First-principles data

bare Cu(111) surface, S atom (in F3S, which has no bond to the surface; bonded to 3 F) of reacted SF6 (split into F3S (with no bond to the surface) and 3 × F (on Cu)), adsorbed at an areal density of 1.14/nm² by r²SCAN+rVV10 (remark: other products may be lower) => S-F bond distance 1.56 angstrom, height relative to the topmost heavy atom of the surface before adsorption 2.8 angstrom